Simulation summary

At the HSE level, an H interstitial in amorphous In-Ga-Sn-Zn-O with atomic ratio In:Ga:Sn:Zn = 2:1:1:2 (site with 1 Ga neighbours, averaged over 3 sites) (remark: a learned potential made the glass; probably too shallow; leaves out levels buried in the valence band) shows an occupied Kohn-Sham level of H relative to the CBM, charge state -1 of -2.01 eV.